Calculated properties

Compound, Case, Theory, Remark, Quadrupole coupling C_Q of ⁶⁷Zn [MHz]
InGaZnO4 in a low-density amorphous state at 5.24 g/cm³, "Zn atom (bonded to 4 O at 1.93 to 2.02 Å) (the lower in coupling of 2 such), quenched structure 8, no defects", HSE06 on r²SCAN geometries, such values missed their lab check; a learned potential made the glass, -23.2